formula, symmetry, system, functional, mean αL (300–1600 K) from uMLIP molecular dynamics [×10⁻⁶ K⁻¹]
Nb₃NiSi₃, "Immm, #71", temperature: 1600, "PET-MAD, by classical dynamics", 8.5